According to DFT (PBEsol), an unsupported Ø 0.47 nm nanowire with [111] axial orientation, made of Co [Fm-3m, cubic] (10 atoms per repeat) (remark: partly reconstructed from the ideal cut; a lower magnetic state may have been missed) has a g(E_F), electronic density of states per atom at the Fermi level of 0.873 states/(eV atom).
At the r2SCAN on HSE06 geometries level, Pd on Zr's site in monoclinic ZrO2 [P21/c] (charge -3, spin 1/2, about C1 symmetry, nucleus: Zr with 7 O at 2.06 to 2.32 Å, 2.93 Å from the atom with the most spin) shows a net unpaired spin inside the atomic Voronoi polyhedron of -0.005 electrons.
At the rev-vdW-DF2 level, the reaction Mo((CH3)3CN)2(N(CH3)2)2* → Mo((CH3)3CN)(N(CH3)2)2* + (CH3)3CN* on Mo(321) precovered with 3.0 N(CH3)2 per nm² (1.67 nm² cell) (remark: this method missed its lab check on clean surfaces' barriers; the saddle has no imaginary mode on a rigid slab; any barrier to entering the layer is left out) shows a transition-state energy referenced to the vapor-phase reactant of 0.68 eV.
At the rev-vdW-DF2 level, the band of the rock of CH3 bonded to N (mixed with the rock of CH3 bonded to C; the lower in wavenumber of 2 such; 2 modes per cell) at the reacting site after the step Ge-H* + Hf(NEtMe)4 → Ge-NEtMe* + HfH(NEtMe)3 on Ge(100)-(2×1), with one H on each dimer atom (1.3 nm² cell) (remark: not checked against measurements; the product may have lower forms) shows an absolute IR intensity A per cell (E-field perpendicular to the surface) of 0.6 km/mol.
At the r2SCAN on r2SCAN+rVV10 geometries level, F-doped 2H-MoTe2 (P63/mmc, 6.25% of Te sites substituted, 1.6×10²¹ cm⁻³) (bulk layered crystal, periodic array of neutral dopants, at the undoped r2SCAN+rVV10 lattice, site symmetry 3m, no spin-orbit coupling) (remark: not checked against measurements; another form is close in energy, and other methods may prefer it; one dopant per cell can't show mixed charge states) shows a number of delocalized host-band carriers per dopant atom of 0.00.
At the HSE06 on r2SCAN geometries level, nitrogen replacing silicon at the carbon-core 90° Shockley partial basal dislocation in CSi [P63mc, hexagonal] (4H polytype, Burgers vector 1/3⟨1-100⟩, line along ⟨11-20⟩, glide plane (0001), core structure: glide set, with the single-period reconstruction, one defect per 12.3 Å of line) (remark: the same calculation in r2SCAN missed its lab check in Si) shows an E_b to the dislocation (E_b > 0 attractive), E_F − E_VBM = 0.51 eV of 1.99 eV and an E_b to the dislocation (E_b > 0 attractive), E_F − E_VBM = 2.61 eV of 2.20 eV.
According to HSE06 on r2SCAN geometries, an O atom (bonded to 3 In and 1 Zn at 2.02 to 2.38 Å) in amorphous In-Zn oxide (In:Zn = 2:1) (defect-free, quenched sample 7) (remark: such values missed their lab check; a learned potential made the glass) has a C_Q(¹⁷O) of 4.34 MHz.
At the r2SCAN meta-GGA level, interstitial H next to interstitial O in bixbyite In2O3 [Ia-3] (net spin 1 μB at charge +2 and 0 μB at charge +1, in a metastable form at charge +2) (remark: the pair isn't bound at some charges; one charge would lose its carrier to a band; the host also self-traps holes; such energies were too low in their lab check) shows an E_opt (vertical), hole photoionization to the valence band from charge +2 of 0.71 eV.
At the r2SCAN+rVV10 level, the reaction O-H* + GaCl3 → O-GaCl2* + HCl (first ligand exchange) on hydroxylated monoclinic HfO2(-111) surface bearing 2.3 terminal OH and 2.3 bridging OH per nm² (1.31 nm² cell) (remark: not checked against measurements) shows an energy change on reactant adsorption (adsorbed minus separated) of -2.75 eV, an E_rxn (non-interacting reactants to non-interacting products) of -1.32 eV, a ΔE_rxn from separated reactants to products still adsorbed on the surface of -1.94 eV and a desorption energy of the gaseous byproduct of 0.62 eV.
At the r2SCAN with HSE06 band edges level, Y_Mg in ordered Mg0.25Zn0.75Se [P-43m, cubic] (an ordered alloy, with the pure elements as reservoirs) (remark: not checked against measurements) shows a formation energy with the Fermi level at midgap of -0.87 eV and a most stable charge state with the Fermi level at midgap of 1 e.
According to DD-PBE0 on HSE06 geometries, the Ga_Ge–Si_Ge center in rutile GeO2 (charge +1, spin 1, about Cs symmetry, nucleus: Ga with 6 O at 1.87 to 2.10 Å, part of the defect, 2.1 Å from the atom with the most spin) (remark: the isotropic part lacks core polarization) has an isotropic hf interaction constant a of ⁶⁹Ga of -29.6 MHz and a ⁶⁹Ga anisotropic hyperfine parameter b (A∥ = a + 2b) of -0.80 MHz.
According to optB88-vdW//rev-vdW-DF2, (CH3)3CNH2(ads) on CH2CHCHCH2-precovered Ru(0001) with a CH2CHCHCH2 areal density of 2.0 × 10^14 cm⁻² (1.02 nm² cell) (remark: the same calculation in rev-vdW-DF2 missed its lab check on clean surfaces) has an energy of adsorption (negative = exothermic) of -1.22 eV and a coverage-induced change in adsorption energy from the clean surface (positive if weaker) of 0.26 eV.
At the rev-vdW-DF2 level, the band of the Hf-O stretch of OH bonded to Hf (mixed with the bend of OH bonded to Hf and Si; the 2nd highest in wavenumber of 3 such; one mode per cell) at the reacting site after the step O-Hf(C5H5)(OH)2* + H2O → O-Hf(OH)3* + CpH (earlier: HfCp(NMe2)3 binds at O-H and loses NMe2 as HNMe2, then H2O replaces the grafted group's NMe2 with OH, releasing HNMe2 (twice)) on α-cristobalite SiO2(101) surface with 4.9 single silanol groups per nm² (1.6 nm² cell) (remark: not checked against measurements; the product may have lower forms; less sure, as it couples to atoms that were held) shows an absolute IR intensity A per cell (E-field perpendicular to the surface) of 5.2 km/mol.
At the r2SCAN+rVV10 level, the reaction O-H* + Al2Cl6 → O-Al2Cl5* + HCl (first ligand exchange) on hydroxylated α-Al2O3(0001), with 15.3 bridging OH per nm² (1.37 nm² cell) (remark: this method missed its lab check on barriers; a barrierless path may exist; a higher saddle may lie on the way) shows an E_a (from the adsorbed state) of 1.19 eV and a barrier height measured from the separated reactants of -2.13 eV.
According to HSE06 hybrid DFT, an interfacial As dangling bond backed by three Ga, with F added, in HfO2/GaAs(110) (1.1 Å into the GaAs from interface 2, the lower (110) face of GaAs against HfO2) (remark: one site in one model; the site was built around H, so may be tight; a lower structure may be missing; the passivant doesn't stay bonded at the defect; the defect moves or rebonds away from this site; its depth differs with its charge; not checked against measurements) has an energy gained by binding F, relative to interstitial F 6.7 Å into GaAs, for E_F at the GaAs valence-band edge of 2.09 eV, a binding energy (bound if positive) versus interstitial F at a depth of 6.7 Å in GaAs, Fermi energy at mid-gap of GaAs of 2.25 eV and a binding energy of F (positive for bound) referenced to the F interstitial 6.7 Å deep in GaAs, E_F at the conduction-band minimum of GaAs of 2.25 eV.
According to harmonic transition-state theory on rev-vdW-DF2, the Mo3Si(110) surface reaction SiH2I2* → SiHI2* + H* (Si-terminated slab, 8.9 at./nm² of preadsorbed Si) (1.35 nm² cell) (remark: this method missed its lab check on clean surfaces' barriers; DFT didn't follow the whole path) has a log10(k_1/s⁻¹), forward step, T = 200 °C of 10.3, a log10(k_1/s⁻¹), forward step, T = 300 °C of 10.6, a log10(k_1/s⁻¹), forward step, T = 400 °C of 10.8 and a log10 of the fraction of gas-phase collisions with the surface that lead to reaction at 300 °C of -0.9.
At the RPBE on r2SCAN geometries level, vacancy-mediated Ir diffusion in Si2Ti [Cmcm, orthorhombic] (on Si's site, paired with a vacancy of Si, axes a < c < b, rich limits set by the pure elements or spontaneous vacancies, ignoring other compounds) (remark: the same calculation in r2SCAN missed its lab check; diffusion in real samples may be far faster) shows a diffusion activation energy at the equilibrium vacancy concentration under Ti-rich conditions of 1.38 eV and a diffusion activation energy at the equilibrium vacancy concentration under Si-rich conditions of 2.07 eV.
According to r2SCAN meta-GGA, an O atom (bonded to 2 In and 1 Ga; 3.58 Å from the defect) at an O vacancy with one H 3.6 Å away (charge -1; as H on metal; the missing O was bonded to 3 In; the metals nearest to the vacant site are Ga at 1.7 Å, In at 1.7 Å, In at 2.3 Å, In at 3.1 Å and In at 3.1 Å) in In-Ga-Zn oxide (amorphous, 3:1:1 metal atomic ratio) (remark: not checked against measurements; a learned potential made the glass; it may ionize in a larger cell; metals trap two of the electrons, and in HSE06 such forms are almost never as stable as charge +1; without the cell's charged background, about 0.2 eV higher per unit of positive charge; with the core hole its sign may differ) has an O 1s binding energy shift without final-state effects, relative to the O average in the defect-free film of -0.38 eV and an initial-state O 1s core-level binding energy shift relative to the same atom in the defect-free structure of -0.11 eV.
At the r2SCAN+rVV10 level, a single Mo adatom on Al(111) with Mg in a quarter of its top layer (remark: the adatom is metastable, as it's lower once it enters or rearranges the surface; functionals disagree on its spin; the added element's arrangement is assumed) shows an adatom–surface-atom exchange energy of -2.443 eV.
At the ωB97X-D3(BJ) level, the gas-phase reaction of CpRu(CO)2Et with BCl3 to give CpRu(CO)2Cl and BCl2CH2CH3 shows an entropy of activation at 298 K and 1 bar (singlet pathway, from separated reactants) of -180.7 J/(mol K) and a ZPE(TS) − ΣZPE(isolated reactants) for the singlet path of 1.1 kJ mol⁻¹.
At the ωB97M-V/SMD//B3LYP-D4 level, the rupture of the Ti–N bond of TiF3-NHTi(OH)3 (a molecular model of the oxidised surface of titanium nitride) by the HF2⁻ anion in water (3 further explicit waters, etchant at 1 mol/L, an alternative to the lowest path found, a path on which the metal first binds the new group) (remark: this method missed its lab check; rough, as a constrained structure stands in for a saddle; the metal has fewer neighbors than in many solids, so may react far more easily than its film; the metal may hold too few waters; ωB97M-V's barriers on metals are below measured ones; forms with a further bridge, which can be much lower, were left out) shows a Δ‡G at 25 °C (greatest increase from the reactants or any preceding local minimum) of 52.6 kJ mol⁻¹.
At the r2SCAN+rVV10 level, a gain peak (mostly the N-H stretch of hydrogen-bonded NH bonded to two Si) in the infrared difference spectrum (after less before, reacting groups only, field normal to the surface, 20 cm-1 line width) of the step N-H* + HfI4 → N-HfI3* + HI on β-Si3N4(0001) with 6.0 NH2/nm² and 6.0 NH/nm² (1.5 nm² cell) (remark: such values missed their lab check in r2SCAN+rVV10; the product may have lower forms) shows a vibrational frequency in the harmonic approximation of 3105 1/cm.
According to RPBE//r2SCAN+rVV10, the reaction In(CH3)2* → InCH3* + CH3* (decomposition of an adsorbed fragment; the group's CH3 moves to a surface In atom that is three or more bonds from its site, and its In atom bonds to a surface In atom that is bonded to its site) at two bonded surface atoms (In-CH3 and As-In(CH3)2) on otherwise clean (110)-oriented InAs surface (1.57 nm² cell) (remark: r2SCAN+rVV10 missed its lab check on barriers) has an activation energy of 0.65 eV and a reverse barrier of 0.39 eV.
According to G0W0@ωB97X-D3(BJ)//ωB97X-D3(BJ), gaseous Cu(PH3) (name: (phosphine)copper) (remark: not checked against measurements) has an ionisation energy of occupied level 7, counted from the highest, degenerate levels grouped of 12.6 eV, an ionisation energy of occupied level 8, counted from the highest, degenerate levels grouped of 14.8 eV and an ionisation energy of occupied level 9, counted from the highest, degenerate levels grouped of 22.0 eV.
At the PBEsol (partly with r2SCAN force constants) + T-matrix and Boltzmann transport level, interstitial As in MgO [Fm-3m] (charge -1, no free-carrier scattering, 1e20 defects/cm³) (remark: the same calculation in r2SCAN missed its lab check on dopants that give free carriers; the defect's scattering is probably a little low) shows a phonon thermal conductivity degradation (T = 300 K) of 48 % and an increase in thermal resistivity at room temperature of 17 m K/kW.
According to transition-state theory with Eckart tunneling on ωB97M-V//ωB97X-D3(BJ), the gas-phase protolysis Ti(N(CH3)2)3Cp + N2H4 → Ti(N(CH3)2)2(NH2NH)Cp + HN(CH3)2 (remark: this method missed its lab check on rates) has a log10 of the bimolecular rate constant in cm³/(molecule·s) at 100 °C (high-pressure limit) of -26.5, a log10 of the bimolecular rate constant in cm³/(molecule·s) at 200 °C (high-pressure limit) of -24.4, a log10 of the bimolecular rate constant in cm³/(molecule·s) at 300 °C (high-pressure limit) of -23.0 and a log10 of the bimolecular rate constant in cm³/(molecule·s) at 400 °C (high-pressure limit) of -21.9.
At the RPBE on rescaled r2SCAN geometries level, the V_Si–P complex in CoSi [P213, cubic] (P next to 7 Co and 6 Si) (remark: not checked against measurements) shows a binding energy of interstitial phosphorus to the vacancy excluding ZPE (positive for attraction) of 7.27 eV and a P–vacancy binding energy (relative to interstitial P, positive for attraction, with r2SCAN ZPE correction) of 7.28 eV.
At the optB88-vdW on rev-vdW-DF2 geometries level, an ordered monolayer of the thiol C11H25NS (R-SH → RS* + ½ H2, R = 11-aminoundecyl) on bare Cu(100) (4.51 molecules per nm², 2 per cell) (remark: not checked against measurements; noisy by about 0.05 eV) shows a bare-substrate work function of 4.85 eV.
According to r2SCAN+rVV10, a wurtzite AlN(0001) capacitor with short-circuited W(110) electrodes (8 cation planes thick, bcc W strained to fit the film, abrupt single-domain model, polarized from bottom to top, with one N vacancy in the outermost layer at the top interface, one per 42 Å², neutral cell) (remark: not checked against measurements) has a formation energy of a vacancy with respect to N2 at 0 K, without correction of 3.95 eV, an electrons transferred from defect to bottom-electrode atoms (Bader) of 0.01 and a net electrons gained by the top electrode's host atoms from the defect (QTAIM) of 0.29.
At the HSE06 hybrid DFT level, an O vacancy near the interface of HfO2/SiO2 on Si(001) (model 2) (2.8 Å into the amorphous SiO2 from interface 3, the second interface of SiO2 with HfO2, at a site bonded to 2 Si) (remark: one site in one model; a metastable level; the carrier is trapped on other atoms nearby; its rebonding leaves an atom further out short of a bond; the defect moves or rebonds away from this site; not converged with the cell's size; this method missed its lab check; includes rebonding) shows an offset ΔQ of the potential energy minima in the configuration coordinate diagram, +2/+1 of 16.3 amu^½ Å.
According to BEEF-vdW on rev-vdW-DF2 geometries, an ordered monolayer of the phosphonic acid C10H6F17O3P (R-PO(OH)2 → RPO3H* + ½ H2, R = 1H,1H,2H,2H-perfluorodecyl) on Pt(111) (clean surface) (3.75 molecules per nm², 1 per cell) (remark: this kind of calculation missed its lab check; such changes were mostly too negative) has a work function change upon coating of 0.21 eV.
At the rev-vdW-DF2 level, SiClI2(ads) → SiClI(ads) + I(ads) on CoSi2(110) with mixed Co/Si termination (remark: the saddle has no imaginary mode on a rigid slab) shows a length of the breaking Si-I bond in the transition state of 3.32 Å, a total net Bader charge of the adsorbed species in the TS geometry of -0.11 e and a ΔE_ZPE‡ for the forward reaction of 0.00 eV.